First-principles data

Crystal	System	Functional	Remark	Result
gaseous Al(tBu)3	name: tris(tert-butyl)aluminium	G0W0@ωB97X-D3(BJ)//ωB97X-D3(BJ)	-	vertical ionization energy from occupied level 1 (counted from the HOMO, degenerate levels as one) 8.5 eV
gaseous AlClBr2	name: dibromochloroaluminium	G0W0@ωB97X-D3(BJ)//ωB97X-D3(BJ)	-	vertical ionization energy from occupied level 1 (counted from the HOMO, degenerate levels as one) 11.2 eV
gaseous [InH3]2	name: indium trihydride dimer	G0W0@ωB97X-D3(BJ)//ωB97X-D3(BJ)	-	vertical ionization energy from occupied level 1 (counted from the HOMO, degenerate levels as one) 10.8 eV
gaseous SiH2(NHtBu)2	name: bis(tert-butylamino)silane (BTBAS)	G0W0@ωB97X-D3(BJ)//ωB97X-D3(BJ)	-	vertical ionization energy from occupied level 1 (counted from the HOMO, degenerate levels as one) 8.6 eV; vertical ionization energy from occupied level 2 (counted from the HOMO, degenerate levels as one) 9.1 eV; vertical ionization energy from occupied level 3 (counted from the HOMO, degenerate levels as one) 11.5 eV; vertical ionization energy from occupied level 4 (counted from the HOMO, degenerate levels as one) 11.7 eV; vertical ionization energy from occupied level 5 (counted from the HOMO, degenerate levels as one) 12.1 eV; vertical ionization energy from occupied level 6 (counted from the HOMO, degenerate levels as one) 12.3 eV
gaseous Zr(NMe2)(OH)2	name: (dimethylamido)dihydroxozirconium	G0W0@ωB97X-D3(BJ)//ωB97X-D3(BJ)	not checked against measurements	vertical ionization energy from occupied level 1 (counted from the HOMO, degenerate levels as one) 6.0 eV; vertical ionization energy from occupied level 2 (counted from the HOMO, degenerate levels as one) 8.4 eV; vertical ionization energy from occupied level 3 (counted from the HOMO, degenerate levels as one) 10.7 eV; vertical ionization energy from occupied level 4 (counted from the HOMO, degenerate levels as one) 11.4 eV; vertical ionization energy from occupied level 5 (counted from the HOMO, degenerate levels as one) 11.8 eV; vertical ionization energy from occupied level 6 (counted from the HOMO, degenerate levels as one) 12.0 eV
gaseous SiOF	name: fluorooxosilicon	G0W0@ωB97X-D3(BJ)//ωB97X-D3(BJ)	not checked against measurements	vertical ionization energy from occupied level 1 (counted from the HOMO, degenerate levels as one) 11.1 eV; vertical ionization energy from occupied level 2 (counted from the HOMO, degenerate levels as one) 12.1 eV; vertical ionization energy from occupied level 3 (counted from the HOMO, degenerate levels as one) 12.5 eV; vertical ionization energy from occupied level 4 (counted from the HOMO, degenerate levels as one) 13.9 eV; vertical ionization energy from occupied level 5 (counted from the HOMO, degenerate levels as one) 14.9 eV; vertical ionization energy from occupied level 6 (counted from the HOMO, degenerate levels as one) 17.3 eV
gaseous Co(SiH3)(CO)4	name: tetracarbonyl(silyl)cobalt	G0W0@ωB97X-D3(BJ)//ωB97X-D3(BJ)	not checked against measurements	vertical ionization energy from occupied level 1 (counted from the HOMO, degenerate levels as one) 8.7 eV; vertical ionization energy from occupied level 2 (counted from the HOMO, degenerate levels as one) 10.0 eV; vertical ionization energy from occupied level 3 (counted from the HOMO, degenerate levels as one) 10.0 eV; vertical ionization energy from occupied level 4 (counted from the HOMO, degenerate levels as one) 12.4 eV; vertical ionization energy from occupied level 5 (counted from the HOMO, degenerate levels as one) 15.4 eV; vertical ionization energy from occupied level 6 (counted from the HOMO, degenerate levels as one) 15.9 eV
gaseous SnCp(OH)	name: (cyclopentadienyl)(hydroxo)tin	G0W0@ωB97X-D3(BJ)//ωB97X-D3(BJ)	-	vertical ionization energy from occupied level 1 (counted from the HOMO, degenerate levels as one) 8.7 eV
gaseous VMe4	name: tetramethylvanadium	G0W0@ωB97X-D3(BJ)//ωB97X-D3(BJ)	not checked against measurements	vertical ionization energy from occupied level 1 (counted from the HOMO, degenerate levels as one) 7.9 eV; vertical ionization energy from occupied level 2 (counted from the HOMO, degenerate levels as one) 9.7 eV; vertical ionization energy from occupied level 3 (counted from the HOMO, degenerate levels as one) 9.9 eV; vertical ionization energy from occupied level 4 (counted from the HOMO, degenerate levels as one) 10.5 eV; vertical ionization energy from occupied level 5 (counted from the HOMO, degenerate levels as one) 13.5 eV; vertical ionization energy from occupied level 6 (counted from the HOMO, degenerate levels as one) 14.0 eV
gaseous NbEtCl4	name: tetrachloro(ethyl)niobium	G0W0@ωB97X-D3(BJ)//ωB97X-D3(BJ)	not checked against measurements	vertical ionization energy from occupied level 1 (counted from the HOMO, degenerate levels as one) 10.3 eV; vertical ionization energy from occupied level 2 (counted from the HOMO, degenerate levels as one) 11.1 eV; vertical ionization energy from occupied level 3 (counted from the HOMO, degenerate levels as one) 11.5 eV; vertical ionization energy from occupied level 4 (counted from the HOMO, degenerate levels as one) 11.9 eV; vertical ionization energy from occupied level 5 (counted from the HOMO, degenerate levels as one) 12.0 eV; vertical ionization energy from occupied level 6 (counted from the HOMO, degenerate levels as one) 12.4 eV
gaseous SiMeBr3	name: tribromo(methyl)silane	G0W0@ωB97X-D3(BJ)//ωB97X-D3(BJ)	-	vertical ionization energy from occupied level 1 (counted from the HOMO, degenerate levels as one) 10.6 eV; vertical ionization energy from occupied level 2 (counted from the HOMO, degenerate levels as one) 11.0 eV; vertical ionization energy from occupied level 3 (counted from the HOMO, degenerate levels as one) 11.1 eV; vertical ionization energy from occupied level 4 (counted from the HOMO, degenerate levels as one) 11.6 eV; vertical ionization energy from occupied level 5 (counted from the HOMO, degenerate levels as one) 13.3 eV; vertical ionization energy from occupied level 6 (counted from the HOMO, degenerate levels as one) 15.3 eV
gaseous ZrCl3(NCO)	name: trichloro(isocyanato)zirconium	G0W0@ωB97X-D3(BJ)//ωB97X-D3(BJ)	not checked against measurements	vertical ionization energy from occupied level 1 (counted from the HOMO, degenerate levels as one) 11.7 eV; vertical ionization energy from occupied level 2 (counted from the HOMO, degenerate levels as one) 12.1 eV; vertical ionization energy from occupied level 3 (counted from the HOMO, degenerate levels as one) 12.5 eV; vertical ionization energy from occupied level 4 (counted from the HOMO, degenerate levels as one) 12.7 eV; vertical ionization energy from occupied level 5 (counted from the HOMO, degenerate levels as one) 13.1 eV; vertical ionization energy from occupied level 6 (counted from the HOMO, degenerate levels as one) 13.6 eV
gaseous ZrHF	name: fluorohydridozirconium	G0W0@ωB97X-D3(BJ)//ωB97X-D3(BJ)	not checked against measurements	vertical ionization energy from occupied level 1 (counted from the HOMO, degenerate levels as one) 7.1 eV; vertical ionization energy from occupied level 2 (counted from the HOMO, degenerate levels as one) 7.5 eV; vertical ionization energy from occupied level 3 (counted from the HOMO, degenerate levels as one) 10.4 eV; vertical ionization energy from occupied level 4 (counted from the HOMO, degenerate levels as one) 14.7 eV; vertical ionization energy from occupied level 5 (counted from the HOMO, degenerate levels as one) 15.1 eV; vertical ionization energy from occupied level 6 (counted from the HOMO, degenerate levels as one) 34.2 eV
gaseous ScPhCl2	name: dichloro(phenyl)scandium	G0W0@ωB97X-D3(BJ)//ωB97X-D3(BJ)	not checked against measurements	vertical ionization energy from occupied level 1 (counted from the HOMO, degenerate levels as one) 9.7 eV; vertical ionization energy from occupied level 2 (counted from the HOMO, degenerate levels as one) 9.8 eV; vertical ionization energy from occupied level 3 (counted from the HOMO, degenerate levels as one) 9.9 eV; vertical ionization energy from occupied level 4 (counted from the HOMO, degenerate levels as one) 11.5 eV; vertical ionization energy from occupied level 5 (counted from the HOMO, degenerate levels as one) 11.7 eV; vertical ionization energy from occupied level 6 (counted from the HOMO, degenerate levels as one) 12.1 eV
gaseous MnBr	name: manganese monobromide	G0W0@ωB97X-D3(BJ)//ωB97X-D3(BJ)	not checked against measurements	vertical ionization energy from occupied level 1 (counted from the HOMO, degenerate levels as one) 7.9 eV; vertical ionization energy from occupied level 2 (counted from the HOMO, degenerate levels as one) 10.2 eV; vertical ionization energy from occupied level 3 (counted from the HOMO, degenerate levels as one) 10.2 eV; vertical ionization energy from occupied level 4 (counted from the HOMO, degenerate levels as one) 11.4 eV; vertical ionization energy from occupied level 5 (counted from the HOMO, degenerate levels as one) 11.5 eV; vertical ionization energy from occupied level 6 (counted from the HOMO, degenerate levels as one) 14.3 eV
gaseous MoCpH(CO)2	name: dicarbonyl(cyclopentadienyl)hydridomolybdenum	G0W0@ωB97X-D3(BJ)//ωB97X-D3(BJ)	not checked against measurements; a ground state's spin is unsure	vertical ionization energy from occupied level 1 (counted from the HOMO, degenerate levels as one) 7.4 eV; vertical ionization energy from occupied level 2 (counted from the HOMO, degenerate levels as one) 9.7 eV; vertical ionization energy from occupied level 3 (counted from the HOMO, degenerate levels as one) 10.0 eV; vertical ionization energy from occupied level 4 (counted from the HOMO, degenerate levels as one) 10.5 eV; vertical ionization energy from occupied level 5 (counted from the HOMO, degenerate levels as one) 13.4 eV; vertical ionization energy from occupied level 6 (counted from the HOMO, degenerate levels as one) 13.7 eV
gaseous AlH2(SMe)	name: dihydrido(methanethiolato)aluminium	G0W0@ωB97X-D3(BJ)//ωB97X-D3(BJ)	-	vertical ionization energy from occupied level 1 (counted from the HOMO, degenerate levels as one) 9.6 eV
gaseous BH(OMe)2	name: dimethoxyborane	G0W0@ωB97X-D3(BJ)//ωB97X-D3(BJ)	-	vertical ionization energy from occupied level 1 (counted from the HOMO, degenerate levels as one) 11.1 eV; vertical ionization energy from occupied level 2 (counted from the HOMO, degenerate levels as one) 11.8 eV; vertical ionization energy from occupied level 3 (counted from the HOMO, degenerate levels as one) 12.3 eV; vertical ionization energy from occupied level 4 (counted from the HOMO, degenerate levels as one) 12.4 eV; vertical ionization energy from occupied level 5 (counted from the HOMO, degenerate levels as one) 13.7 eV; vertical ionization energy from occupied level 6 (counted from the HOMO, degenerate levels as one) 15.2 eV
gaseous ZrFCl3	name: trichlorofluorozirconium	G0W0@ωB97X-D3(BJ)//ωB97X-D3(BJ)	not checked against measurements	vertical ionization energy from occupied level 1 (counted from the HOMO, degenerate levels as one) 12.2 eV; vertical ionization energy from occupied level 2 (counted from the HOMO, degenerate levels as one) 12.5 eV; vertical ionization energy from occupied level 3 (counted from the HOMO, degenerate levels as one) 13.0 eV; vertical ionization energy from occupied level 4 (counted from the HOMO, degenerate levels as one) 13.7 eV; vertical ionization energy from occupied level 5 (counted from the HOMO, degenerate levels as one) 15.9 eV; vertical ionization energy from occupied level 6 (counted from the HOMO, degenerate levels as one) 16.2 eV
gaseous ZrCl2(NEt2)	name: dichloro(diethylamido)zirconium	G0W0@ωB97X-D3(BJ)//ωB97X-D3(BJ)	not checked against measurements	vertical ionization energy from occupied level 1 (counted from the HOMO, degenerate levels as one) 7.0 eV; vertical ionization energy from occupied level 2 (counted from the HOMO, degenerate levels as one) 9.2 eV; vertical ionization energy from occupied level 3 (counted from the HOMO, degenerate levels as one) 11.2 eV; vertical ionization energy from occupied level 4 (counted from the HOMO, degenerate levels as one) 11.4 eV; vertical ionization energy from occupied level 5 (counted from the HOMO, degenerate levels as one) 11.6 eV; vertical ionization energy from occupied level 6 (counted from the HOMO, degenerate levels as one) 12.1 eV
gaseous SiH2(CO)	name: carbonyldihydridosilicon	G0W0@ωB97X-D3(BJ)//ωB97X-D3(BJ)	-	vertical ionization energy from occupied level 1 (counted from the HOMO, degenerate levels as one) 9.0 eV; vertical ionization energy from occupied level 2 (counted from the HOMO, degenerate levels as one) 12.2 eV; vertical ionization energy from occupied level 3 (counted from the HOMO, degenerate levels as one) 14.0 eV; vertical ionization energy from occupied level 4 (counted from the HOMO, degenerate levels as one) 17.1 eV; vertical ionization energy from occupied level 5 (counted from the HOMO, degenerate levels as one) 18.6 eV
gaseous TeCl(OtBu)	name: (tert-butoxo)chlorotellurium	G0W0@ωB97X-D3(BJ)//ωB97X-D3(BJ)	-	vertical ionization energy from occupied level 1 (counted from the HOMO, degenerate levels as one) 8.2 eV
gaseous SiEtCl3	name: trichloro(ethyl)silane	G0W0@ωB97X-D3(BJ)//ωB97X-D3(BJ)	-	vertical ionization energy from occupied level 1 (counted from the HOMO, degenerate levels as one) 11.4 eV; vertical ionization energy from occupied level 2 (counted from the HOMO, degenerate levels as one) 11.8 eV; vertical ionization energy from occupied level 3 (counted from the HOMO, degenerate levels as one) 12.1 eV; vertical ionization energy from occupied level 4 (counted from the HOMO, degenerate levels as one) 12.8 eV; vertical ionization energy from occupied level 5 (counted from the HOMO, degenerate levels as one) 13.3 eV; vertical ionization energy from occupied level 6 (counted from the HOMO, degenerate levels as one) 13.4 eV
gaseous LaI2	name: lanthanum diiodide	G0W0@ωB97X-D3(BJ)//ωB97X-D3(BJ)	not checked against measurements	vertical ionization energy from occupied level 1 (counted from the HOMO, degenerate levels as one) 6.0 eV; vertical ionization energy from occupied level 2 (counted from the HOMO, degenerate levels as one) 9.5 eV; vertical ionization energy from occupied level 3 (counted from the HOMO, degenerate levels as one) 9.7 eV; vertical ionization energy from occupied level 4 (counted from the HOMO, degenerate levels as one) 10.0 eV; vertical ionization energy from occupied level 5 (counted from the HOMO, degenerate levels as one) 10.3 eV; vertical ionization energy from occupied level 6 (counted from the HOMO, degenerate levels as one) 20.0 eV